Task: estimate the r2SCAN+rVV10 with HSE06 band edges result for Nb<sub>2</sub>GaC(0001) [P6<sub>3</sub>/mmc] on top of RbLuSe<sub>2</sub>(0001) [R-3m] (remark: this method failed a lab check: a barrier's change between two metals on one substrate).
Answer: electron barrier 2.65 eV and hole barrier 0.00558 eV

Q: What does r2SCAN+rVV10 give for bilayer NiTe2 (remark: this method failed a lab check: work of separation)?
A: The work of separation is 0.573 J/m².

Q: What does r2SCAN+rVV10 with HSE06 band edges give for the AgAlO<sub>2</sub>(10-10) [P6<sub>3</sub>/mmc]/BaSnO<sub>3</sub>(110) [Pm-3m] interface?
A: The valence offset (film less substrate) is 1.91 eV and the conduction offset (film less substrate) is 2.21 eV.

Q: What does r2SCAN+rVV10 give for Ta<sub>2</sub>AlC(0001) [P6<sub>3</sub>/mmc] on NiSi(001) [Pnma]?
A: The work of separation is 4.38 J/m², the shortest distance across is 2.51 Å and the contact potential is 0.480 eV.